First-principles data

We ran RPBE//rev-vdW-DF2 on the reaction TaI5* → TaI4* + I* on Al-terminated Al3Ta(110) precovered with 5.0 C2H5 per nm² (1.4 nm² cell) (remark: the layer rearranges into a higher form than its reference, and a lower one may exist; any barrier to entering the layer is left out) and found that its energy of the activated complex relative to the reactant in the gas phase is 1.45 eV.
We ran rev-vdW-DF2 on the reaction Ir(C2H4)2(Cp)* → Ir(cyclo[CCHCHCHCH])(C2H4)2* + H* on Ir(111) precovered with 1.9 (Cp) per nm² (supercell area of 1.61 nm²) (remark: this method missed its lab check on clean surfaces' barriers; the layer has a lower arrangement that the search missed; the barrier may be too high, as the path starts above the reactants' lowest state; any barrier to entering the layer is left out) and found that its energy of the activated complex relative to the reactant in the gas phase is -0.58 eV.